Calculated properties

* TaMo2W3Al2 (C2): DFT (r2SCAN) density of states within about 0.2 eV of the Fermi level 0.297 states/eV per atom
* Sc$_{2}$CuC$_{2}$ (C2/m), ε_[001] = -3%, uniaxial: DFT (r2SCAN) density of states within about 0.2 eV of the Fermi level 0.326 states/eV per atom, energy relative to the unstrained cell 3.491 meV/atom, uniaxial stress, positive in tension -2.534 GPa
* ScPt$_{5}$Sb (P4/mmm), external pressure of 3 GPa: hybrid DFT (HSE06) density of states within about 0.2 eV of the Fermi level 0.087 states/eV per atom
* YAg2Zn (C2/c): DFT (PBEsol) density of states within about 0.2 eV of the Fermi level 0.462 states/eV per atom
* D022 TaPd$_{3}$, +1% equibiaxial strain in (110): DFT (r2SCAN) density of states within about 0.2 eV of the Fermi level 0.343 states/eV per atom, mean Fermi velocity 5.527 10⁵ m/s, energy relative to the unstrained cell 3.952 meV/atom, mean in-plane stress, positive in tension 4.034 GPa
* AgCu$_{2}$In$_{5}$ (Cm), -2.4% equibiaxial strain in (001): HSE12 (remark: doubtful: the k-mesh, or the interpolation on it, may be too coarse) density of states within about 0.2 eV of the Fermi level 0.271 states/eV per atom
* Hf$_{4}$BO$_{3}$ (Pm-3m), same cell size and shape as Hf$_{4}$BN$_{3}$: hybrid DFT (HSE06) density of states within about 0.2 eV of the Fermi level 0.333 states/eV per atom
* Fe$_{4}$Pt$_{3}$Mn (Pmmm): AM05 density of states within about 0.2 eV of the Fermi level 0.970 states/eV per atom, spin polarisation near the Fermi level -53.18 %, largest spin moment on one atom 3.322 μB
* Ge$_{2}$TeSe$_{6}$ (C2/m), -0.8% equibiaxial strain in (010): DFT-LDA density of states within about 0.2 eV of the Fermi level 0.175 states/eV per atom
* Co$_{2}$Pt$_{2}$Cu$_{3}$ (R3m): GAM density of states within about 0.2 eV of the Fermi level 0.867 states/eV per atom, spin polarisation near the Fermi level -62.23 %, largest spin moment on one atom 1.920 μB
* WRh$_{2}$ (I4/mmm): DFT (PBEsol) density of states within about 0.2 eV of the Fermi level 0.710 states/eV per atom, mean Fermi velocity 5.648 10⁵ m/s, shear modulus (Hill average) 145.8 GPa, Young's modulus (Hill average) 375.1 GPa, elastic constant C11 540.5 GPa, elastic constant C12 134.1 GPa
* Ru3RhPt2 (P3m1): DFT-LDA density of states within about 0.2 eV of the Fermi level 1.110 states/eV per atom
* MoNi$_{4}$Pd$_{2}$Zn (P-4m2): DFT-LDA density of states within about 0.2 eV of the Fermi level 0.464 states/eV per atom
* Zr2CrAg (P4/mmm): vdW-DF-cx density of states within about 0.2 eV of the Fermi level 1.052 states/eV per atom, mean Fermi velocity 2.958 10⁵ m/s
* Cs$_{3}$Rb$_{3}$Bi$_{2}$ (P3m1), -1.6% equibiaxial strain in (0001): vdW-DF2 density of states within about 0.2 eV of the Fermi level 0.632 states/eV per atom
* SrCaN4 (C2), at 4 GPa: r²SCAN+rVV10 density of states within about 0.2 eV of the Fermi level 0.408 states/eV per atom
* TaIr$_{3}$Ga$_{2}$ (P4/mmm), external pressure of 5 GPa: DFT (r2SCAN) density of states within about 0.2 eV of the Fermi level 0.252 states/eV per atom, shear modulus (Hill average) 128.1 GPa, Young's modulus (Hill average) 335.2 GPa, elastic constant C11 490.5 GPa, elastic constant C12 168.4 GPa, elastic constant C13 219.8 GPa
* BaIrGeO$_{6}$ (P312), +2% equibiaxial strain in (0001): vdW-DF-C09 density of states within about 0.2 eV of the Fermi level 0.673 states/eV per atom, spin polarisation near the Fermi level 33.27 %, largest spin moment on one atom 0.761 μB
* Ca$_{3}$MgZn$_{2}$N$_{2}$Bi$_{2}$ (Pm): DFT-LDA density of states within about 0.2 eV of the Fermi level 0.111 states/eV per atom
* Nb$_{3}$B$_{4}$ (Immm), [010]–[100] shear strain: +1.5%: vdW-DF-cx density of states within about 0.2 eV of the Fermi level 0.296 states/eV per atom
* dizirconium silicide (I4/mmm): DFT-LDA density of states within about 0.2 eV of the Fermi level 0.591 states/eV per atom
* BaTiSe3 (P63/mmc), -2% uniaxial strain along [0001]: DFT (r2SCAN) (remark: doubtful) density of states within about 0.2 eV of the Fermi level 0.330 states/eV per atom
* palladium(II) selenide (R-3m): optB86b-vdW density of states within about 0.2 eV of the Fermi level 0.575 states/eV per atom, mean Fermi velocity 6.421 10⁵ m/s
* NbSnS$_{2}$Se$_{2}$ (P-3m1), +1% equibiaxial strain in (0001): r²SCAN+D3(BJ) density of states within about 0.2 eV of the Fermi level 0.371 states/eV per atom, energy relative to the unstrained cell 2.209 meV/atom, mean in-plane stress, positive in tension 1.621 GPa